DFT results

crystal, space group, system, functional, remark, result
orthorhombic CoMn₅Si₆, Immm, -, BEEF-vdW, not the ground state; doubtful: it includes the strain energy of another functional's geometry, formation energy from the elements -0.23 eV atom⁻¹
monoclinic C₂H₈AtN, C2/m, -, r²SCAN+D4, -, cell volume per atom 11.9 Å³/atom
InZnBi, Cm, -, PET-OMAD-S (machine-learned potential), without LO-TO splitting, highest phonon wavenumber at q = 0 (without LO–TO splitting) 178 1/cm
La2Au3Al4Ge, P-4m2, -1% uniaxial strain along [100], HSE06, -, cell volume per atom 20.6 Å³/atom